Simulation summary

LiCaHfPd (P4/nmm); PBEsol; formation energy -0.4 eV atom⁻¹
EuSiF6 (R-3m); PBEsol with Hubbard-I f levels; theoretical energy gap within Hubbard-I (either gapless or with a 4f level as a gap edge) 4.6 eV
SiO2: α-quartz with 1 B added, and 1 O and 1 Si removed, in charge state −1, structure 06de00; PBEsol; ΔE vs. initial structure -0.95 eV
La4C2F5 (Immm); r2SCAN+rVV10; mass density 5.56 g/cm^3; cohesive energy 6.15 eV atom⁻¹; density of states at the Fermi level 0.221 per eV per atom